Calculated properties

crystal & space group & case & functional & remark & highest zone-center phonon frequency [cm⁻¹] \\
\hline
PtNa$_{2}$O$_{2}$ & Immm & under uniaxial strain of +1% in the [001] direction & DFT-r2SCAN & without LO-TO splitting & 554 \\
VNa$_{3}$As$_{2}$Cl$_{2}$ & Fmm2 & - & PET-OMat-S (machine-learned potential) & without LO-TO splitting & 399 \\